{"compound": "w-Al0.67Sc0.33N(0001) capacitor (Pt(111) electrodes, shorted, V = 0)", "system": "8 cation planes thick, ordered alloy with zigzag chains of the rarer cation, fcc Pt strained to fit the film, abrupt single-domain model, with Ga in place of all the outermost cations at its top interface, polarized toward the top interface", "method": "r²SCAN+rVV10", "remark": "not checked against measurements", "change in the top electron barrier on going from the stoichiometric to the off-stoichiometric interface [eV]": 0.07}
{"compound": "w-AlN(0001) capacitor (Pt(111) electrodes, shorted, V = 0)", "system": "8 cation planes thick, fcc Pt strained to fit the film, abrupt single-domain model, with 1/3 H added for each outermost cation at its top interface, polarized away from the top interface", "method": "PBEsol on r²SCAN+rVV10 geometries", "remark": "not checked against measurements; an electrode reconstructed; an electrode reconstructed in the reference capacitor", "change in the top electron barrier on going from the stoichiometric to the off-stoichiometric interface [eV]": -0.10}
{"compound": "a shorted capacitor of polar (Pca21) Hf0.5Zr0.5O2 (001) between Ti-ended TiN(111) electrodes", "system": "8 cation planes thick, ordered alloy, rock-salt TiN strained to fit the film, abrupt single-domain model, polarization counted from cubic fluorite, with V in place of all the outermost cations and 1/2 O added for each outermost cation at its top interface, polarized toward the top interface", "method": "r²SCAN+rVV10", "remark": "not checked against measurements; sensitive to spin; the reference film became distorted at an interface", "change in the top electron barrier on going from the stoichiometric to the off-stoichiometric interface [eV]": 1.52}
{"compound": "IrO2/o-Hf0.5Zr0.5O2/IrO2 stack in short circuit ((001)-oriented Pca2_1 film, O-terminated (100) electrodes)", "system": "8 cation planes thick, ordered alloy, rutile IrO2 strained to fit the film, abrupt single-domain model, polarization counted from cubic fluorite, with 1/2 O added for each outermost cation at its top interface, polarized toward the top interface, reached by spontaneous reversal from the opposite polarity", "method": "PBEsol on r²SCAN+rVV10 geometries", "remark": "not checked against measurements; the reference film became distorted at an interface", "shift of the top interface's electron barrier from the stoichiometric interface's (with the stoichiometric capacitor polarized the opposite way) [eV]": -0.83}